Calculated properties

Ca2Pd4Ge3 (Cmce), (011) surface by r2SCAN => surface energy per unit area 1.02 J m-2